Calculated properties

S on the Si site at the (101) twin boundary in MnP-type NiSi (0.99 solute atoms per nm²) was studied in DFT-r2SCAN (remark: not checked against measurements; a lower structure may exist), where its minimum E_seg with respect to an equivalent bulk NiSi site (negative if bound) equals -0.32 eV.